Relaxed structures from a DFT study of Ta on Si's site at the Si core of the Frank partial of vacancy type in SiC (P63mc)

They can include metastable forms and reference structures, such as a clean host or a free molecule. Learned potentials proposed many of the starting structures, and made any amorphous part.

The defect in the perfect supercell (C384Si383Ta, charge +1), relaxed in r2SCAN:
768
Lattice="15.992 -20.1532 0 15.992 20.1532 0 0 0 12.3107" pbc="T T T"
C 15.992 -18.184 0
Si 17.802 -17.612 0
C 17.776 -15.73 0
Si 15.992 -15.112 0
C 10.66 -13.227 0
C 15.992 -13.228 0
C 21.324 -13.227 0
Si 14.214 -12.593 0
Si 19.548 -12.593 0
C 8.885 -10.702 0
C 14.215 -10.701 0
C 19.546 -10.701 0
Si 10.661 -10.077 0
Si 15.992 -10.076 0
Si 21.323 -10.077 0
C 10.662 -8.189 0
C 15.992 -8.189 0
C 21.322 -8.189 0
Si 7.11 -7.56 0
Si 12.439 -7.558 0
Si 17.769 -7.557 0
Si 23.098 -7.559 0
C 7.111 -5.665 0
C 12.44 -5.664 0
C 17.769 -5.664 0
C 23.098 -5.664 0
Si 5.337 -5.044 0
Si 10.664 -5.04 0
Si 15.992 -5.039 0
Si 21.32 -5.04 0
Si 26.648 -5.043 0
C 5.336 -3.153 0
C 10.664 -3.151 0
C 15.992 -3.151 0
C 21.32 -3.151 0
C 26.649 -3.151 0
Si 3.564 -2.529 0
Si 8.89 -2.521 0
Si 14.216 -2.52 0
Si 19.543 -2.52 0
Si 24.868 -2.521 0
C 30.058 -0.671 0
C 3.562 -0.629 0
C 8.889 -0.625 0
C 14.216 -0.625 0
C 19.543 -0.625 0
C 24.867 -0.626 0
Si 5.349 -0.001 0
Si 10.667 -0.001 0
Si 15.992 -0.001 0
Si 21.318 -0.001 0
Si 26.636 0 0
C 5.336 1.888 0
C 10.664 1.887 0
C 15.992 1.888 0
C 21.32 1.888 0
C 26.649 1.887 0
Si 7.116 2.52 0
Si 12.441 2.519 0
Si 17.768 2.519 0
Si 23.095 2.519 0
Si 28.419 2.523 0
C 7.11 4.414 0
C 12.44 4.413 0
C 17.769 4.414 0
C 23.098 4.413 0
C 28.429 4.414 0
Si 5.336 5.04 0
Si 10.664 5.037 0
Si 15.992 5.037 0
Si 21.32 5.037 0
Si 26.648 5.04 0
C 10.662 6.926 0
C 15.992 6.926 0
C 21.322 6.926 0
Si 8.886 7.557 0
Si 14.215 7.556 0
Si 19.545 7.556 0
Si 24.875 7.558 0
C 8.884 9.451 0
C 14.215 9.452 0
C 19.546 9.452 0
Si 10.661 10.073 0
Si 15.992 10.073 0
Si 21.324 10.073 0
C 10.66 11.963 0
C 15.992 11.964 0
C 21.325 11.962 0
Si 12.435 12.59 0
Si 17.769 12.592 0
C 12.435 14.487 0
C 17.769 14.494 0
Si 15.992 15.111 0
C 15.991 17.038 0
Si 14.172 17.593 0
Ta 15.99 20.091 0
C 15.099 -15.729 1.545
Si 13.319 -15.108 1.541
Si 18.664 -15.108 1.543
C 13.325 -13.225 1.539
C 18.659 -13.225 1.54
Si 11.547 -12.593 1.539
Si 16.881 -12.593 1.539
C 11.55 -10.701 1.539
C 16.881 -10.701 1.539
C 22.211 -10.702 1.539
Si 7.996 -10.078 1.539
Si 13.326 -10.076 1.539
Si 18.658 -10.076 1.539
C 7.997 -8.19 1.539
C 13.327 -8.189 1.539
C 18.657 -8.189 1.539
C 23.987 -8.19 1.539
Si 9.775 -7.558 1.539
Si 15.104 -7.557 1.539
Si 20.434 -7.558 1.539
Si 25.763 -7.56 1.539
C 9.775 -5.664 1.539
C 15.104 -5.663 1.539
C 20.433 -5.664 1.539
C 25.763 -5.664 1.539
Si 8 -5.041 1.539
Si 13.328 -5.039 1.539
Si 18.656 -5.04 1.539
Si 23.984 -5.041 1.539
C 2.679 -3.161 1.542
C 8 -3.152 1.539
C 13.328 -3.151 1.539
C 18.656 -3.151 1.539
C 23.984 -3.152 1.539
C 29.308 -3.162 1.548
Si 6.227 -2.522 1.54
Si 11.553 -2.52 1.539
Si 16.88 -2.52 1.539
Si 22.206 -2.52 1.539
Si 27.526 -2.525 1.543
C 6.227 -0.626 1.54
C 11.553 -0.625 1.539
C 16.88 -0.625 1.539
C 22.206 -0.626 1.539
Si 8.006 -0.001 1.539
Si 13.329 -0.001 1.539
Si 18.655 -0.001 1.539
Si 23.979 -0.001 1.54
C 2.673 1.888 1.542
C 8 1.887 1.539
C 13.328 1.888 1.539
C 18.656 1.888 1.539
C 23.984 1.887 1.539
C 29.311 1.888 1.542
Si 4.457 2.524 1.542
Si 9.778 2.519 1.539
Si 15.105 2.519 1.539
Si 20.431 2.519 1.539
Si 25.757 2.52 1.54
C 4.446 4.415 1.54
C 9.775 4.413 1.539
C 15.104 4.414 1.539
C 20.433 4.413 1.539
C 25.763 4.414 1.539
Si 8 5.038 1.539
Si 13.328 5.037 1.539
Si 18.656 5.037 1.539
Si 23.984 5.038 1.539
C 7.997 6.926 1.539
C 13.327 6.926 1.539
C 18.657 6.926 1.539
C 23.987 6.926 1.539
Si 6.221 7.558 1.539
Si 11.551 7.556 1.539
Si 16.88 7.556 1.539
Si 22.21 7.557 1.539
C 11.55 9.451 1.539
C 16.881 9.452 1.539
C 22.212 9.451 1.539
Si 7.996 10.075 1.539
Si 13.327 10.073 1.539
Si 18.658 10.073 1.538
C 13.326 11.964 1.539
C 18.658 11.965 1.538
Si 15.103 12.591 1.538
Si 20.438 12.59 1.539
C 15.103 14.493 1.538
C 20.439 14.486 1.539
Si 13.319 15.1 1.543
Si 18.666 15.101 1.541
Si 15.086 -17.612 1.565
C 27.512 -0.627 1.551
Si 2.721 0.004 1.561
Si 29.268 0.004 1.571
Si 16.902 17.593 1.573
C 0.964 -0.671 1.663
Si 15.986 -20.149 3.128
C 15.992 -18.265 3.082
Si 17.774 -17.63 3.083
C 17.769 -15.739 3.077
Si 15.993 -15.107 3.083
C 10.66 -13.227 3.078
C 15.993 -13.224 3.078
C 21.324 -13.227 3.078
Si 14.214 -12.593 3.078
Si 19.548 -12.593 3.079
C 8.885 -10.701 3.078
C 14.215 -10.701 3.078
C 19.546 -10.701 3.078
Si 10.661 -10.077 3.078
Si 15.992 -10.076 3.078
Si 21.323 -10.077 3.078
C 10.662 -8.189 3.078
C 15.992 -8.189 3.078
C 21.322 -8.189 3.078
Si 7.11 -7.56 3.078
Si 12.439 -7.558 3.078
Si 17.769 -7.557 3.078
Si 23.098 -7.559 3.078
C 7.111 -5.665 3.078
C 12.44 -5.664 3.078
C 17.769 -5.664 3.078
C 23.098 -5.664 3.078
Si 5.336 -5.044 3.079
Si 10.664 -5.04 3.078
Si 15.992 -5.039 3.078
Si 21.32 -5.04 3.078
Si 26.648 -5.044 3.079
C 5.338 -3.154 3.079
C 10.664 -3.151 3.078
C 15.992 -3.151 3.077
C 21.32 -3.151 3.078
C 26.647 -3.154 3.081
Si 3.568 -2.525 3.084
Si 8.89 -2.521 3.078
Si 14.216 -2.52 3.077
Si 19.543 -2.52 3.078
Si 24.868 -2.522 3.08
C 3.581 -0.627 3.093
C 8.89 -0.625 3.078
C 14.216 -0.625 3.077
C 19.543 -0.625 3.078
C 24.864 -0.626 3.081
C 30.204 -0.629 3.08
Si 5.354 0 3.085
Si 10.667 -0.001 3.078
Si 15.992 -0.001 3.077
Si 21.317 -0.001 3.078
Si 26.631 0.001 3.088
C 5.338 1.888 3.079
C 10.664 1.887 3.078
C 15.992 1.888 3.078
C 21.32 1.888 3.078
C 26.646 1.888 3.08
Si 7.116 2.521 3.079
Si 12.441 2.519 3.078
Si 17.768 2.519 3.078
Si 23.095 2.519 3.078
Si 28.418 2.525 3.084
C 7.11 4.414 3.078
C 12.44 4.414 3.078
C 17.769 4.414 3.078
C 23.098 4.414 3.078
C 28.427 4.415 3.079
Si 5.336 5.04 3.079
Si 10.664 5.037 3.078
Si 15.992 5.037 3.078
Si 21.32 5.037 3.078
Si 26.648 5.04 3.078
C 10.662 6.926 3.078
C 15.992 6.926 3.078
C 21.322 6.926 3.078
Si 8.886 7.557 3.078
Si 14.216 7.556 3.078
Si 19.545 7.556 3.078
Si 24.875 7.558 3.078
C 8.884 9.451 3.078
C 14.215 9.451 3.078
C 19.546 9.452 3.077
Si 10.661 10.073 3.078
Si 15.992 10.073 3.078
Si 21.323 10.074 3.078
C 10.66 11.963 3.078
C 15.992 11.964 3.077
C 21.324 11.963 3.078
Si 12.435 12.589 3.079
Si 17.77 12.59 3.079
C 12.434 14.485 3.08
C 17.77 14.487 3.079
Si 15.991 15.1 3.084
C 15.988 16.991 3.088
Si 14.21 17.624 3.082
Si 15.098 -17.627 4.623
C 15.102 -15.737 4.617
Si 13.323 -15.111 4.618
Si 18.661 -15.113 4.618
C 13.326 -13.226 4.617
C 18.658 -13.227 4.617
Si 11.548 -12.594 4.617
Si 16.882 -12.593 4.617
C 11.55 -10.701 4.616
C 16.881 -10.701 4.617
C 22.211 -10.702 4.617
Si 7.996 -10.078 4.617
Si 13.326 -10.076 4.617
Si 18.658 -10.076 4.617
C 7.997 -8.19 4.617
C 13.327 -8.189 4.616
C 18.657 -8.189 4.616
C 23.987 -8.19 4.617
Si 9.775 -7.559 4.617
Si 15.104 -7.557 4.616
Si 20.433 -7.558 4.616
Si 25.762 -7.561 4.617
C 9.775 -5.664 4.617
C 15.104 -5.664 4.616
C 20.433 -5.664 4.616
C 25.762 -5.665 4.617
Si 8 -5.041 4.617
Si 13.328 -5.039 4.616
Si 18.656 -5.039 4.616
Si 23.984 -5.042 4.617
C 2.668 -3.151 4.617
C 8.001 -3.152 4.617
C 13.329 -3.151 4.616
C 18.656 -3.151 4.616
C 23.983 -3.152 4.617
C 29.315 -3.154 4.618
Si 6.228 -2.522 4.618
Si 11.553 -2.52 4.616
Si 16.88 -2.52 4.616
Si 22.206 -2.52 4.617
Si 27.535 -2.523 4.618
C 0.893 -0.628 4.636
C 6.232 -0.626 4.62
C 11.553 -0.625 4.616
C 16.879 -0.625 4.616
C 22.205 -0.626 4.618
C 27.535 -0.626 4.618
Si 2.675 0 4.623
Si 8.008 -0.001 4.618
Si 13.33 -0.001 4.616
Si 18.655 -0.001 4.616
Si 23.977 -0.001 4.619
Si 29.307 0 4.623
C 2.668 1.886 4.617
C 8.001 1.887 4.617
C 13.328 1.888 4.616
C 18.656 1.888 4.616
C 23.983 1.888 4.617
C 29.316 1.888 4.617
Si 4.449 2.521 4.618
Si 9.778 2.519 4.617
Si 15.105 2.519 4.616
Si 20.431 2.519 4.616
Si 25.757 2.521 4.618
C 4.444 4.413 4.617
C 9.775 4.413 4.617
C 15.104 4.414 4.616
C 20.433 4.414 4.616
C 25.762 4.414 4.617
Si 8 5.038 4.617
Si 13.328 5.037 4.616
Si 18.656 5.037 4.616
Si 23.984 5.039 4.617
C 7.997 6.926 4.617
C 13.327 6.926 4.616
C 18.657 6.926 4.616
C 23.987 6.926 4.617
Si 6.221 7.558 4.617
Si 11.55 7.556 4.616
Si 16.88 7.556 4.616
Si 22.21 7.557 4.617
C 11.549 9.451 4.616
C 16.881 9.451 4.616
C 22.211 9.451 4.617
Si 7.996 10.075 4.617
Si 13.326 10.072 4.617
Si 18.658 10.073 4.617
C 13.325 11.961 4.617
C 18.658 11.963 4.617
Si 15.102 12.589 4.618
Si 20.436 12.592 4.617
C 15.1 14.485 4.618
C 20.436 14.489 4.617
Si 13.323 15.107 4.618
Si 18.66 15.109 4.618
Si 16.883 17.627 4.624
Si 15.988 -20.151 6.155
C 15.991 -18.264 6.155
Si 17.771 -17.632 6.155
C 17.769 -15.74 6.155
Si 15.993 -15.111 6.155
C 10.661 -13.227 6.155
C 15.992 -13.226 6.155
C 21.324 -13.227 6.155
Si 14.215 -12.593 6.155
Si 19.548 -12.595 6.155
C 8.885 -10.702 6.155
C 14.215 -10.701 6.155
C 19.546 -10.702 6.155
Si 10.661 -10.077 6.155
Si 15.992 -10.076 6.155
Si 21.323 -10.077 6.155
C 10.662 -8.189 6.155
C 15.992 -8.189 6.155
C 21.322 -8.19 6.155
Si 7.109 -7.559 6.155
Si 12.439 -7.558 6.155
Si 17.769 -7.557 6.155
Si 23.098 -7.559 6.155
C 7.11 -5.664 6.155
C 12.44 -5.664 6.155
C 17.769 -5.663 6.155
C 23.097 -5.665 6.155
Si 5.335 -5.042 6.155
Si 10.665 -5.04 6.155
Si 15.992 -5.039 6.155
Si 21.32 -5.04 6.155
Si 26.649 -5.043 6.155
C 5.335 -3.152 6.155
C 10.665 -3.152 6.155
C 15.992 -3.151 6.155
C 21.319 -3.152 6.155
C 26.649 -3.153 6.155
Si 3.561 -2.522 6.155
Si 8.892 -2.521 6.155
Si 14.216 -2.52 6.155
Si 19.543 -2.52 6.155
Si 24.87 -2.521 6.155
C 3.562 -0.627 6.155
C 8.893 -0.626 6.155
C 14.216 -0.625 6.155
C 19.542 -0.625 6.155
C 24.871 -0.626 6.155
C 30.205 -0.626 6.155
Si 5.342 -0.001 6.155
Si 10.669 -0.001 6.155
Si 15.992 -0.001 6.155
Si 21.316 -0.001 6.155
Si 26.644 -0.001 6.155
C 5.335 1.887 6.155
C 10.665 1.888 6.155
C 15.992 1.888 6.155
C 21.319 1.888 6.155
C 26.649 1.888 6.155
Si 7.114 2.52 6.155
Si 12.442 2.519 6.155
Si 17.768 2.519 6.155
Si 23.093 2.52 6.155
Si 28.423 2.522 6.155
C 7.11 4.413 6.155
C 12.44 4.413 6.155
C 17.769 4.414 6.155
C 23.097 4.414 6.155
C 28.428 4.414 6.155
Si 5.334 5.039 6.155
Si 10.664 5.037 6.155
Si 15.992 5.037 6.155
Si 21.32 5.038 6.155
Si 26.649 5.04 6.155
C 10.662 6.926 6.155
C 15.992 6.926 6.155
C 21.322 6.926 6.155
Si 8.886 7.557 6.155
Si 14.216 7.555 6.155
Si 19.545 7.556 6.155
Si 24.875 7.558 6.155
C 8.884 9.451 6.155
C 14.215 9.45 6.155
C 19.546 9.451 6.155
Si 10.661 10.073 6.155
Si 15.992 10.072 6.155
Si 21.323 10.074 6.155
C 10.66 11.963 6.155
C 15.992 11.962 6.155
C 21.324 11.964 6.155
Si 12.436 12.591 6.155
Si 17.769 12.591 6.155
C 12.435 14.487 6.155
C 17.769 14.489 6.155
Si 15.991 15.106 6.155
C 15.99 16.998 6.155
Si 14.212 17.629 6.155
Si 15.098 -17.627 7.687
C 15.102 -15.737 7.693
Si 13.323 -15.111 7.693
Si 18.661 -15.113 7.693
C 13.326 -13.226 7.694
C 18.658 -13.227 7.694
Si 11.548 -12.594 7.694
Si 16.882 -12.593 7.693
C 11.55 -10.701 7.694
C 16.881 -10.701 7.694
C 22.211 -10.702 7.694
Si 7.996 -10.078 7.694
Si 13.326 -10.076 7.694
Si 18.658 -10.076 7.694
C 7.997 -8.19 7.694
C 13.327 -8.189 7.694
C 18.657 -8.189 7.694
C 23.987 -8.19 7.694
Si 9.775 -7.559 7.694
Si 15.104 -7.557 7.694
Si 20.433 -7.558 7.694
Si 25.762 -7.561 7.694
C 9.775 -5.664 7.694
C 15.104 -5.664 7.694
C 20.433 -5.664 7.694
C 25.762 -5.665 7.693
Si 8 -5.041 7.694
Si 13.328 -5.039 7.694
Si 18.656 -5.039 7.694
Si 23.984 -5.042 7.694
C 2.668 -3.151 7.693
C 8.001 -3.152 7.694
C 13.329 -3.151 7.694
C 18.656 -3.151 7.694
C 23.983 -3.152 7.693
C 29.315 -3.154 7.693
Si 6.228 -2.522 7.692
Si 11.553 -2.52 7.694
Si 16.88 -2.52 7.694
Si 22.206 -2.52 7.693
Si 27.535 -2.523 7.693
C 0.893 -0.628 7.675
C 6.232 -0.626 7.69
C 11.553 -0.625 7.694
C 16.879 -0.625 7.694
C 22.205 -0.626 7.693
C 27.535 -0.626 7.693
Si 2.675 0 7.688
Si 8.008 -0.001 7.692
Si 13.33 -0.001 7.694
Si 18.655 -0.001 7.694
Si 23.977 -0.001 7.692
Si 29.307 0 7.687
C 2.668 1.886 7.693
C 8.001 1.887 7.693
C 13.328 1.888 7.694
C 18.656 1.888 7.694
C 23.983 1.888 7.693
C 29.316 1.888 7.693
Si 4.449 2.521 7.693
Si 9.778 2.519 7.694
Si 15.105 2.519 7.694
Si 20.431 2.519 7.694
Si 25.756 2.521 7.692
C 4.444 4.413 7.694
C 9.775 4.413 7.694
C 15.104 4.414 7.694
C 20.433 4.414 7.694
C 25.762 4.414 7.693
Si 8 5.038 7.694
Si 13.328 5.037 7.694
Si 18.656 5.037 7.694
Si 23.984 5.039 7.694
C 7.997 6.926 7.694
C 13.327 6.926 7.694
C 18.657 6.926 7.694
C 23.987 6.926 7.694
Si 6.221 7.558 7.694
Si 11.55 7.556 7.694
Si 16.88 7.556 7.694
Si 22.21 7.557 7.694
C 11.549 9.451 7.694
C 16.881 9.451 7.694
C 22.211 9.451 7.694
Si 7.996 10.075 7.694
Si 13.326 10.072 7.694
Si 18.658 10.073 7.694
C 13.325 11.961 7.694
C 18.658 11.963 7.694
Si 15.102 12.589 7.693
Si 20.436 12.592 7.694
C 15.1 14.485 7.692
C 20.436 14.489 7.694
Si 13.323 15.107 7.692
Si 18.66 15.109 7.693
Si 16.883 17.627 7.686
C 15.992 -18.265 9.228
Si 17.774 -17.63 9.228
C 17.769 -15.739 9.233
Si 15.993 -15.107 9.228
C 10.66 -13.227 9.233
C 15.993 -13.224 9.232
C 21.324 -13.227 9.233
Si 14.214 -12.593 9.232
Si 19.548 -12.593 9.232
C 8.885 -10.702 9.233
C 14.215 -10.701 9.233
C 19.546 -10.701 9.233
Si 10.661 -10.077 9.233
Si 15.992 -10.076 9.233
Si 21.323 -10.077 9.233
C 10.662 -8.189 9.233
C 15.992 -8.189 9.233
C 21.322 -8.189 9.233
Si 7.11 -7.56 9.233
Si 12.439 -7.558 9.233
Si 17.769 -7.557 9.233
Si 23.098 -7.559 9.233
C 7.111 -5.665 9.233
C 12.44 -5.664 9.233
C 17.769 -5.664 9.233
C 23.098 -5.664 9.233
Si 5.336 -5.044 9.232
Si 10.664 -5.04 9.233
Si 15.992 -5.039 9.233
Si 21.32 -5.04 9.233
Si 26.648 -5.044 9.231
C 5.338 -3.154 9.232
C 10.664 -3.151 9.233
C 15.992 -3.151 9.233
C 21.32 -3.151 9.233
C 26.647 -3.154 9.23
Si 3.568 -2.525 9.227
Si 8.89 -2.521 9.233
Si 14.216 -2.52 9.233
Si 19.543 -2.52 9.233
Si 24.868 -2.522 9.231
C 3.581 -0.627 9.218
C 8.89 -0.625 9.233
C 14.216 -0.625 9.233
C 19.543 -0.625 9.233
C 24.864 -0.626 9.229
C 30.204 -0.629 9.231
Si 5.354 0 9.226
Si 10.667 -0.001 9.233
Si 15.992 -0.001 9.233
Si 21.317 -0.001 9.232
Si 26.631 0.001 9.222
Si 31.977 0.004 9.182
C 5.338 1.888 9.231
C 10.664 1.887 9.233
C 15.992 1.888 9.233
C 21.32 1.888 9.233
C 26.646 1.888 9.23
Si 7.116 2.521 9.232
Si 12.441 2.519 9.233
Si 17.768 2.519 9.233
Si 23.095 2.519 9.232
Si 28.418 2.524 9.226
C 7.11 4.414 9.232
C 12.44 4.414 9.233
C 17.769 4.414 9.233
C 23.098 4.414 9.233
C 28.427 4.415 9.232
Si 5.336 5.04 9.231
Si 10.664 5.037 9.233
Si 15.992 5.037 9.233
Si 21.32 5.037 9.233
Si 26.648 5.04 9.232
C 10.662 6.926 9.233
C 15.992 6.926 9.233
C 21.322 6.926 9.233
Si 8.886 7.557 9.233
Si 14.216 7.556 9.233
Si 19.545 7.556 9.233
Si 24.875 7.558 9.233
C 8.884 9.451 9.233
C 14.215 9.451 9.233
C 19.546 9.452 9.233
Si 10.661 10.073 9.233
Si 15.992 10.073 9.233
Si 21.323 10.074 9.233
C 10.66 11.963 9.233
C 15.992 11.964 9.233
C 21.324 11.963 9.232
Si 12.435 12.589 9.232
Si 17.77 12.59 9.232
C 12.434 14.485 9.23
C 17.77 14.487 9.232
Si 15.991 15.1 9.227
C 15.988 16.991 9.223
Si 14.21 17.624 9.228
C 0.963 -0.671 10.648
Si 15.086 -17.612 10.746
Si 2.721 0.004 10.75
Si 29.268 0.004 10.739
Si 16.902 17.593 10.738
C 15.099 -15.729 10.766
Si 13.319 -15.108 10.77
Si 18.664 -15.108 10.768
C 13.325 -13.225 10.771
C 18.659 -13.225 10.771
Si 11.547 -12.593 10.772
Si 16.881 -12.593 10.771
C 11.55 -10.701 10.772
C 16.881 -10.701 10.772
C 22.211 -10.702 10.772
Si 7.996 -10.078 10.772
Si 13.326 -10.076 10.772
Si 18.658 -10.076 10.772
C 7.997 -8.19 10.772
C 13.327 -8.189 10.772
C 18.657 -8.189 10.772
C 23.987 -8.19 10.772
Si 9.775 -7.558 10.772
Si 15.104 -7.557 10.772
Si 20.434 -7.558 10.772
Si 25.763 -7.56 10.772
C 9.775 -5.664 10.772
C 15.104 -5.663 10.772
C 20.433 -5.664 10.772
C 25.763 -5.664 10.771
Si 8 -5.041 10.771
Si 13.328 -5.039 10.772
Si 18.656 -5.04 10.772
Si 23.984 -5.041 10.771
C 2.679 -3.161 10.769
C 8 -3.152 10.772
C 13.328 -3.151 10.772
C 18.656 -3.151 10.772
C 23.984 -3.152 10.771
C 29.308 -3.162 10.763
Si 6.227 -2.522 10.771
Si 11.553 -2.52 10.772
Si 16.88 -2.52 10.772
Si 22.206 -2.52 10.771
Si 27.526 -2.525 10.767
C 6.227 -0.626 10.771
C 11.553 -0.625 10.772
C 16.88 -0.625 10.772
C 22.206 -0.626 10.771
C 27.512 -0.627 10.76
Si 8.006 -0.001 10.771
Si 13.329 -0.001 10.772
Si 18.655 -0.001 10.772
Si 23.979 -0.001 10.771
C 2.673 1.888 10.769
C 8 1.887 10.771
C 13.328 1.888 10.772
C 18.656 1.888 10.772
C 23.984 1.887 10.771
C 29.311 1.888 10.769
Si 4.457 2.524 10.769
Si 9.778 2.519 10.772
Si 15.105 2.519 10.772
Si 20.431 2.519 10.772
Si 25.757 2.52 10.771
C 4.446 4.415 10.771
C 9.775 4.413 10.772
C 15.104 4.414 10.772
C 20.433 4.413 10.772
C 25.763 4.414 10.772
Si 8 5.038 10.771
Si 13.328 5.037 10.772
Si 18.656 5.037 10.772
Si 23.984 5.038 10.772
C 7.997 6.926 10.772
C 13.327 6.926 10.772
C 18.657 6.926 10.772
C 23.987 6.926 10.772
Si 6.221 7.558 10.771
Si 11.551 7.556 10.772
Si 16.88 7.556 10.772
Si 22.21 7.557 10.772
C 11.55 9.451 10.772
C 16.881 9.452 10.772
C 22.212 9.451 10.772
Si 7.996 10.075 10.772
Si 13.327 10.073 10.772
Si 18.658 10.073 10.772
C 13.326 11.964 10.772
C 18.658 11.965 10.772
Si 15.103 12.591 10.773
Si 20.438 12.59 10.772
C 15.103 14.493 10.773
C 20.439 14.486 10.772
Si 13.319 15.101 10.768
Si 18.665 15.101 10.769
